First-principles data

[r²SCAN] LaScGe2O7 in C2, No. 5 (remark: signs depend on the cell's orientation): ionic Pockels coefficient r32 = -1.32 pm/V, ionic Pockels coefficient r43 = -1.02 pm/V, ionic Pockels coefficient r61 = 0.52 pm/V, ionic Pockels coefficient r52 = 0.50 pm/V, ionic Pockels coefficient r12 = -0.85 pm/V, ionic Pockels coefficient r41 = 0.39 pm/V
[r²SCAN] K2Zn2Si8O19 in C2, No. 5 (remark: signs depend on the cell's orientation): electro-optical coefficient r63 = -0.01 pm/V, electro-optical coefficient r41 = 0.00 pm/V